{"compound": "TaSbV2O10", "space_group": "Amm2", "method": "GW (G₀W₀@r2SCAN)", "computed smallest direct gap [eV]": 3.482}
{"compound": "NbO2At", "space_group": "Cmcm", "method": "r2SCAN+D3(BJ)", "remark": "without LO-TO splitting", "highest zone-center phonon [cm⁻¹]": 731}